Q: What does rev-vdW-DF2 give for the band of the O-H stretch of weakly hydrogen-bonded OH bonded to Si (the highest in wavenumber of 3 such; one mode per cell) at the reacting site after the step Hf-O-H* + TiCl4 → Hf-O-TiCl3* + HCl (earlier: HfCl4 binds at O-H and loses Cl as HCl, then H2O replaces the grafted group's Cl with OH, releasing HCl (three times)) on α-cristobalite SiO2(101) with 4.9 single silanols per nm² (1.6 nm² cell) (remark: not checked against measurements; the product may have lower forms)?
A: The infrared intensity I_⊥ (per cell, field perpendicular to the surface plane) is 14 km/mol.

Q: What does rev-vdW-DF2 give for the band of the rock of GeH3 bonded to Ge (2 modes per cell) at the reacting site after the step GeH4(g) → GeH3* + H* (at two bonded surface atoms (bare Ge and bare Ge)) on Si(110) covered with hydrogen except at the reacting site (simulation cell of 1.3 nm²) (remark: not checked against measurements; the product may have lower forms)?
A: The infrared intensity I_⊥ (per cell, field perpendicular to the surface plane) is 1.3 km/mol.

Q: What does r2SCAN+rVV10 give for the band of the bend of OH bonded to two Zn (mixed with the bend of OH bonded to Ga; the higher in wavenumber of 2 such; one mode per cell) at the reacting site before the step O-H* + O-SiH3* → (O)2SiH2* + H2 (earlier: SiH3(NiPr2) binds at O-H and loses NiPr2 as HNiPr2) on amorphous InGaZnO4 with 6.9 OH/nm² (simulation cell of 1.2 nm²) (remark: not checked against measurements; one small patch, and a learned potential made the glass)?
A: The infrared intensity I_⊥ (per cell, field perpendicular to the surface plane) is 5.3 km/mol.

Q: What does rev-vdW-DF2 give for the band of the antisymmetric Si-C stretch of CH3 bonded to Mo and Si (one mode per cell) at the reacting site after the step SiMe3(NMe2) → SiMe3* + NMe2* on adsorbate-free Mo(110) (simulation cell of 1.1 nm²) (remark: not checked against measurements; the product may have lower forms)?
A: The infrared intensity I_⊥ (per cell, field perpendicular to the surface plane) is 0.0 km/mol.

Q: What does DFT-PBEsol give for the band of the scissor of NH2 bonded to Hf and Si (one mode per cell) at the reacting site before the step N-Hf(NH2)(NEtMe)2* + NH3 → N-Hf(NH2)2(NEtMe)* + HNEtMe (earlier: Hf(NEtMe)4 binds at N-H and loses NEtMe as HNEtMe, then NH3 replaces the grafted group's NEtMe with NH2, releasing HNEtMe) on β-Si3N4(0001) (NH2: 6.0 nm⁻², NH: 6.0 nm⁻²) (simulation cell of 1.5 nm²) (remark: not checked against measurements)?
A: The infrared intensity I_⊥ (per cell, field perpendicular to the surface plane) is 3.6 km/mol.

Q: What does r2SCAN+rVV10 give for the band of the symmetric C-H stretch of CH3 bonded to Pt (3 modes per cell) at the reacting site after the step Pt(MeCp)Me3 → C9H15Pt* + H* (Pt(MeCp)Me3 dissociates at a C-H bond of the ring's methyl) on Ir(111), with a quarter layer of O in fcc hollows (2×2) (simulation cell of 1.0 nm²) (remark: not checked against measurements; the product may have lower forms)?
A: The infrared intensity I_⊥ (per cell, field perpendicular to the surface plane) is 25 km/mol.

Q: What does DFT-PBEsol give for the band of the rock of CH3 bonded to Si (mixed with the antisymmetric Si-C stretch of CH3 bonded to Si; the 2nd highest in wavenumber of 3 such; 2 modes per cell) at the reacting site after the step N-H* + SiMe3(NMe2) → N-SiMe3* + HNMe2 on GaN(10-10) passivated with one NH2 group on every outermost Ga and one H atom on every outermost N (simulation cell of 1.0 nm²) (remark: not checked against measurements; another conformer than in r2SCAN+rVV10; the product may have lower forms)?
A: The infrared intensity I_⊥ (per cell, field perpendicular to the surface plane) is 3.4 km/mol.

Task: estimate the rev-vdW-DF2 result for the band of the skeletal bend at Ti bonded to three N and three Ru (one mode per cell) at the reacting site after the step Ti(NMe2)4 → Ti(NMe2)3* + NMe2* on adsorbate-free Ru(0001) (simulation cell of 1.0 nm²) (remark: not checked against measurements; the product may have lower forms).
Answer: infrared intensity I_⊥ (per cell, field perpendicular to the surface plane) 0.4 km/mol

Task: estimate the DFT-PBEsol result for the band of the bend of GeH bonded to B and two Ge (mixed with the rock of BH2 bonded to two Ge; the higher in wavenumber of 2 such; one mode per cell) at the reacting site after the step BH3(g) → BH2* + H* (at the two atoms of one dimer (bare Ge and bare Ge)) on adsorbate-free Ge(001)-(2x1) (simulation cell of 2.6 nm²) (remark: not checked against measurements; other bonds also changed, which the equation doesn't show; the product may have lower forms; rough, from few k-points).
Answer: IR intensity per cell summed over both in-plane directions 160 km/mol

Q: What does r2SCAN+rVV10 give for the band of the antisymmetric deformation of CH3 bonded to Si (6 modes per cell) at the reacting site after the step SiMe3(NMe2) → SiMe3* + NMe2* on W(110)-(2×1)-O with O in threefold hollows at half-monolayer coverage (simulation cell of 1.1 nm²) (remark: not checked against measurements; the product may have lower forms)?
A: The infrared intensity I_⊥ (per cell, field perpendicular to the surface plane) is 6.5 km/mol.

Q: What does DFT-PBEsol give for the band of the Al-N stretch of NH bonded to Al and Hf (mixed with the bend of NH bonded to Al and Hf; twist of NH2 bonded to Al and Hf; one mode per cell) at the reacting site before the step N-H* + N-Hf(NH2)3* → (N)2Hf(NH2)2* + NH3 (earlier: HfCl4 binds at N-H and loses Cl as HCl, then NH3 replaces the grafted group's Cl with NH2, releasing HCl (three times)) on AlN(10-10) passivated with one NH2 group on every outermost Al and one H atom on every outermost N (simulation cell of 0.9 nm²) (remark: not checked against measurements; another conformer than in r2SCAN+rVV10)?
A: The infrared intensity I_⊥ (per cell, field perpendicular to the surface plane) is 110 km/mol.

Task: estimate the DFT-PBEsol result for the band of the antisymmetric C-H stretch of CH3 bonded to Si (6 modes per cell) at the reacting site after the step SiMe3(NMe2) → SiMe3* + NMe2* on ZrO2(-111) (monoclinic, clean surface) (simulation cell of 1.3 nm²) (remark: not checked against measurements; the product may have lower forms; rough, from few k-points).
Answer: IR intensity per cell summed over both in-plane directions 41 km/mol

Task: estimate the DFT-PBEsol result for the band of the antisymmetric Hf-O stretch of OH bonded to two Hf (3 modes per cell) at the reacting site after the step O-H* + HfCl4 → O-HfCl3* + HCl on hydroxylated monoclinic HfO2(001), with 7.6 bridging OH per nm² (1.1 nm² cell) (remark: not checked against measurements; the product may have lower forms; less sure, as it couples to atoms that were held; rough, from few k-points).
Answer: IR intensity per cell summed over both in-plane directions 1300 km/mol